First-principles data

- MgF2 [Pa-3], (001) surface, 4.9 Å film: GGA-PBE (remark: doubtful: it includes the strain energy of another functional's geometry) surface energy 0.7 J/m²
- In6AlAs7 [P1, #1], neutral As monovacancy (V_As) (site 5 of 7), periodic cell with 28 atoms: r²SCAN mean outward shift of the defect site's first shell of neighbours -0.230 Å, largest shift of a host atom 0.689 Å
- SnSi4Ge3C2 [Imm2, #44]: DFT-LDA (remark: doubtful: it includes the strain energy of another functional's geometry) energy of formation 0.3 eV per atom
- WMoVS6 [Cm, #8], isolated sheet, 1 monolayer: r2SCAN+D3(BJ) energy of formation -0.9 eV per atom